Simulation summary

Within PBEsol, a substitutional C impurity at the N site in rhombohedral strontium nitride iodide in R3̄m (on 1 of 7 sublattice sites) is found to have a largest spin moment on one atom of 0.314 μB.

Within LDA, a sheet of MnPtSe4 is found to have a largest spin moment on one atom of 2.941 μB.

Within revPBE+D3(BJ), Sb substituting for Ge in SnGeS4 in I41/a (1 in 10) is found to have a largest spin moment on one atom of 0.173 μB.

MnSnO3 in R32 was studied in PW91 (remark: not the ground state), where its largest spin moment on one atom equals 4.321 μB.